Computed values

Compound  Symmetry  Case  Functional  Remark  Result
Mg3Sb2 (trimagnesium diantimonide)  P-3m1, no. 164  +1.6% axial strain along [0001] at fixed cross-section  DFT (LDA)  -  elastic strain energy 1.658 meV atom⁻¹; uniaxial normal stress (compression negative) 1.342 GPa
SiO2 (silicon dioxide)  P6_422, no. 181  biaxially strained by -0.8% in the (0001) plane  non-SCC DFTB (tight binding)  -  elastic strain energy 0.720 meV atom⁻¹; avg. in-plane stress (+ = tension) -1.102 GPa
NbNO  I4_1md, no. 109  biaxially strained by -1.5% in the (001) plane  DFT-PBEsol  -  elastic strain energy 5.878 meV atom⁻¹; avg. in-plane stress (+ = tension) -4.491 GPa
HgBr (mercury(I) bromide)  I4/mmm, no. 139  -0.8% uniaxial deformation along [100]  MACE-MPA-0+D3(BJ) (machine-learned potential)  -  elastic strain energy 0.047 meV atom⁻¹; uniaxial normal stress (compression negative) -0.060 GPa
NbSb2 (niobium diantimonide)  C2/m, no. 12  biaxially strained by -1.2% in the (010) plane  DFT-r2SCAN  -  elastic strain energy 4.911 meV atom⁻¹; avg. in-plane stress (+ = tension) -2.782 GPa
In3P2As  P3m1, no. 156  biaxially strained by -1.5% in the (0001) plane  SCAN  -  elastic strain energy 6.333 meV atom⁻¹; avg. in-plane stress (+ = tension) -2.215 GPa
zinc-blende InAs  F-43m  +2.25% shear strain between [001] and [110]  DFT-PBEsol  -  elastic strain energy 1.457 meV atom⁻¹; σ_shear 0.768 GPa
ordered AgCl0.5Br0.5  R-3m, no. 166  biaxially strained by +3% in the (0001) plane  DFT-PBE  -  elastic strain energy 4.315 meV atom⁻¹; avg. in-plane stress (+ = tension) 1.021 GPa
MoS2 (molybdenum(IV) sulfide)  -  isolated sheet, biaxial strain ε∥ = +1.5%  REBO (force field)  -  elastic strain energy 7.930 meV atom⁻¹; mean in-plane 2D stress (positive = tensile) 2.842 N/m
Al3In  I4/mmm  -2% biaxial strain in the (001) plane  DFT (LDA)  doubtful: the k-mesh, or the interpolation on it, may be too coarse  elastic strain energy 1.656 meV atom⁻¹; avg. in-plane stress (+ = tension) -0.384 GPa
NbW2MoSi8  Cmmm, no. 65  biaxially strained by -3% in the (100) plane  PET-OMat-S (machine-learned potential)  -  elastic strain energy 43.83 meV atom⁻¹; avg. in-plane stress (+ = tension) -18.14 GPa
In2Al2PAs3  Cm  -1.6% uniaxial strain along [010]  DFT-PBEsol  -  elastic strain energy 1.868 meV atom⁻¹; uniaxial normal stress (compression negative) -1.512 GPa
Cd7Sn  P4/mmm, no. 123  under +1.5% shear between [001] and [100]  DFT-PBEsol  doubtful  elastic strain energy -0.219 meV atom⁻¹
CuAu-ordered Ga0.5Al0.5N  P-4m2, no. 115  +1.5% uniaxial deformation along [001]  revTPSS  -  elastic strain energy 1.217 meV atom⁻¹; uniaxial normal stress (compression negative) 2.520 GPa
15R-zinc(II) sulfide  -  -0.5% uniaxial deformation along [1-100]  DFT-PBE  -  elastic strain energy 0.182 meV atom⁻¹; uniaxial normal stress (compression negative) -0.444 GPa
D022-TiGa3  I4/mmm, no. 139  biaxially strained by -0.8% in the (100) plane  PET-OMat-S (machine-learned potential)  -  elastic strain energy 1.002 meV atom⁻¹; avg. in-plane stress (+ = tension) -1.304 GPa
Na4H3F  P4/mmm  +0.75% shear strain between [110] and [001]  DFT-PBEsol  -  elastic strain energy -0.020 meV atom⁻¹; σ_shear 0.175 GPa
HfPtSe4  P2/m, no. 10  biaxially strained by +1.5% in the (100) plane  PBE+D3(BJ)  -  elastic strain energy 3.379 meV atom⁻¹; avg. in-plane stress (+ = tension) 1.659 GPa
SbVC2  -  isolated sheet, biaxial strain ε∥ = -1.2%  DFT-PBE  -  elastic strain energy 5.129 meV atom⁻¹; mean in-plane 2D stress (positive = tensile) -2.771 N/m
alpha-trilithium nitride  -  biaxially strained by +1% in the (0001) plane  DFT-PBEsol  -  elastic strain energy 0.992 meV atom⁻¹; avg. in-plane stress (+ = tension) 1.508 GPa
Zr2GeSiS2  P-4m2, no. 115  biaxially strained by -0.8% in the (001) plane  BLYP  -  elastic strain energy 1.802 meV atom⁻¹; avg. in-plane stress (+ = tension) -1.897 GPa
NbW2Mo2  Fmm2  +1.5% biaxial strain in the (001) plane, other dimensions held  MACE-MPA-0 (machine-learned potential)  -  elastic strain energy 15.14 meV atom⁻¹; avg. in-plane stress (+ = tension) 9.444 GPa
LiCr2InF8  I422, no. 97  biaxially strained by +1.2% in the (001) plane  CHGNet 0.3.0 (machine-learned potential)  -  elastic strain energy 1.151 meV atom⁻¹; avg. in-plane stress (+ = tension) 1.110 GPa
Y2PtPdBi2  R3m, no. 160  under +3.38% shear between [11-20] and [1-100]  DFT-PBEsol  -  elastic strain energy 3.788 meV atom⁻¹; σ_shear 1.520 GPa